First-principles data

compound & space group & system & theory & result \\
\hline
hcp Hf(0001) slab & P6_3/mmc & thickness t = 15.0 Å & r²SCAN & E_surf 2.0 J/m^2 \\
monoclinic Hf2ZrTiSe8 & P2/m & sheet, 2 layers thick & HSE06+D3 & E_vac − E_CBM 5.1 eV \\
AuCu3Sn2Bi2 & P3m1 & neutral Bi vacancy (next to 3 Au and 3 Cu), 32-atom cell & GGA-PBEsol & mean density of states in a window of roughly ±0.4 eV centred on EF 0.403 states/eV per atom \\
MoRh3Zn2 & P4/mmm & (101) surface, 5.4 Å film & WC & calculated energy band gap 0.0 eV \\
BaPdNiZn & R3m & - & SevenNet-0 (machine-learned potential) & elastic stiffness coefficient c44 11.01 GPa; polycrystalline Poisson's ratio ν (Hill average) 0.326; vL (polycrystal) 3.380 km s⁻¹; speed of sound (shear waves, polycrystal) 1.718 km s⁻¹; Debye temperature ΘD from the average sound velocity 201.7 K \\
monoclinic Cd4HgSeTe4(010) slab & Cm & thickness t = 6.8 Å & HISS & E_vac − E_CBM 3.7 eV \\
trigonal Ti3Si5C8 & P3m1 & - & HSE06 & calculated largest gap near EF 1.422 eV; calculated electronic gap between occupied and empty levels 1.422 eV \\
tetragonal La2InSi2 & P4/mbm & Ge on the Si site (Ge_Si), on 1 of 12 sublattice sites & r2SCAN+SOC & mean density of states in a window of roughly ±0.4 eV centred on EF 0.438 states/eV per atom \\